Simulation summary

crystal	functional	remark	result
Al on Mo's site in free-standing monolayer 2H-MoS2	HSE06	a charge is only barely stable	most stable charge with Fermi level in mid gap 0.00 e; highest stable charge 1 e; lowest stable charge -2 e
substrate-free 1L 2H-WSe$_{2}$ with one Sb adatom	rev-vdW-DF2	-	most stable charge with Fermi level in mid gap 0.00 e
an adatom of Br on free-standing monolayer 2H-WS2	rev-vdW-DF2	-	most stable charge with Fermi level in mid gap 0.00 e